Calculated properties

With r²SCAN+rVV10, we obtain for AgCdInSe3 in I-42d a frequency shift per unit pressure of the highest Gamma-point phonon of 4.88 cm⁻¹ per GPa, a −∂ln ω/∂ln V of the highest-frequency phonon at Γ of 1.18, a pressure coefficient of the highest-frequency Raman mode of 5.31 cm⁻¹ per GPa, a min. mode Gruneisen parameter at Γ (wavenumbers over 50 cm⁻¹) of -1.71, a bulk modulus B under hydrostatic conditions of 54 GPa and a frequency of the highest optical mode at q = 0 neglecting LO–TO splitting of 223 cm⁻¹.
With r²SCAN, we obtain for NbPSe in No. 71 a frequency shift per unit pressure of the highest Gamma-point phonon of 11.98 cm⁻¹ per GPa, a −∂ln ω/∂ln V of the highest-frequency phonon at Γ of 4.45, a pressure coefficient of the highest-frequency Raman mode of 11.98 cm⁻¹ per GPa, a min. mode Gruneisen parameter at Γ (wavenumbers over 50 cm⁻¹) of 0.03, a bulk modulus B under hydrostatic conditions of 135 GPa and a frequency of the highest optical mode at q = 0 neglecting LO–TO splitting of 364 cm⁻¹.
With r²SCAN, we obtain for BaAu3Zn2 in P6/mmm a frequency shift per unit pressure of the highest Gamma-point phonon of 6.19 cm⁻¹ per GPa, a −∂ln ω/∂ln V of the highest-frequency phonon at Γ of 2.62, a pressure coefficient of the highest-frequency Raman mode of 2.95 cm⁻¹ per GPa, a min. mode Gruneisen parameter at Γ (wavenumbers over 50 cm⁻¹) of 1.81 and a bulk modulus B under hydrostatic conditions of 79 GPa.
Calculations on lithiophilite (lithium manganese phosphate) with r²SCAN+U yield a frequency shift per unit pressure of the highest Gamma-point phonon of 3.98 cm⁻¹ per GPa, a −∂ln ω/∂ln V of the highest-frequency phonon at Γ of 0.32, a pressure coefficient of the highest-frequency Raman mode of 4.83 cm⁻¹ per GPa, a min. mode Gruneisen parameter at Γ (wavenumbers over 50 cm⁻¹) of 0.22, a bulk modulus B under hydrostatic conditions of 91 GPa and a frequency of the highest optical mode at q = 0 neglecting LO–TO splitting of 1130 cm⁻¹.
Calculations on N₅Sc₆ in No. 12 with r²SCAN yield a frequency shift per unit pressure of the highest Gamma-point phonon of 3.77 cm⁻¹ per GPa, a −∂ln ω/∂ln V of the highest-frequency phonon at Γ of 1.09, a pressure coefficient of the highest-frequency Raman mode of 3.78 cm⁻¹ per GPa, a min. mode Gruneisen parameter at Γ (wavenumbers over 50 cm⁻¹) of 1.09, a bulk modulus B under hydrostatic conditions of 174 GPa and a frequency of the highest optical mode at q = 0 neglecting LO–TO splitting of 601 cm⁻¹.